Calculated properties

r2SCAN ΔSCF on r2SCAN+rVV10 geometries gives an O atom (bonded to C, and to Hf of the surface) of intact adsorbed acetic acid on hydroxylated monoclinic HfO2(001), with 7.6 bridging OH per nm² (coverage 0.95 per nm²) (remark: its lab check passed, but had no case like this; at best metastable, as a reacted form is lower) a BE(O 1s) relative to E_vac of the surface prior to adsorption (single-line experimental calibration) of 537.86 eV, an O 1s CLS relative to the substrate component of 2.56 eV, an initial-state term of ΔEB(O 1s) relative to the substrate line of 1.26 eV and a final-state component of the O 1s CLS (referenced to the substrate line) of 1.30 eV.